First-principles data

Task: estimate the r2SCAN result for CuNi2Fe2 in #12.
Answer: reflectance at a wavelength of 450 nm 59 %, reflectance at a wavelength of 550 nm 61 %, reflectance at a wavelength of 633 nm 60 % and reflectance at a wavelength of 650 nm 61 %

Q: What does r2SCAN give for Al3CuMg in #62?
A: The reflectance at a wavelength of 450 nm is 77 %, the reflectance at a wavelength of 550 nm is 73 %, the reflectance at a wavelength of 633 nm is 72 % and the reflectance at a wavelength of 650 nm is 72 %.

Q: What does r²SCAN+rVV10 give for Sr4Sb3 in #220?
A: The reflectance at a wavelength of 450 nm is 39 %, the reflectance at a wavelength of 550 nm is 32 %, the reflectance at a wavelength of 633 nm is 22 % and the reflectance at a wavelength of 650 nm is 21 %.

Q: What does r2SCAN give for AuAgZr4C2 in #38?
A: The reflectance at a wavelength of 450 nm is 42 %, the reflectance at a wavelength of 550 nm is 47 %, the reflectance at a wavelength of 633 nm is 51 % and the reflectance at a wavelength of 650 nm is 51 %.

Q: What does r2SCAN give for Rh6Mg5Si in #65?
A: The reflectance at a wavelength of 450 nm is 50 %, the reflectance at a wavelength of 550 nm is 54 %, the reflectance at a wavelength of 633 nm is 55 % and the reflectance at a wavelength of 650 nm is 55 %.

Task: estimate the r2SCAN result for W3VTa2 in #123.
Answer: reflectance at a wavelength of 450 nm 52 %, reflectance at a wavelength of 550 nm 52 %, reflectance at a wavelength of 633 nm 54 % and reflectance at a wavelength of 650 nm 56 %

Task: estimate the r2SCAN result for ordered Ta0.5Nb2.5C2 in #12.
Answer: reflectance at a wavelength of 450 nm 47 %, reflectance at a wavelength of 550 nm 51 %, reflectance at a wavelength of 633 nm 52 % and reflectance at a wavelength of 650 nm 53 %

Q: What does r2SCAN give for Zn4PtMg in #216?
A: The reflectance at a wavelength of 450 nm is 63 %, the reflectance at a wavelength of 550 nm is 59 %, the reflectance at a wavelength of 633 nm is 56 % and the reflectance at a wavelength of 650 nm is 57 %.